First-principles data

Compound, System, Method, Remark, Binding energy to a neighbouring W vacancy (positive if they attract) [eV]
substitutional Ge on the W site in amorphous WN, unweighted average over sites, r2SCAN, not checked against measurements; a learned potential made the glass; some hops don't start from their lowest state; only 1 site gave a value; sites were chosen for an easy hop of the host's atom, -0.38